DFT results

gaseous Te(NHtBu)2
functional: PBE0-D3(BJ)
Te-N internuclear separation (center-ligand): 2.007 Å
q_IAO of the central Te: 0.59 e
Bader charge of the central Te atom: 0.92 e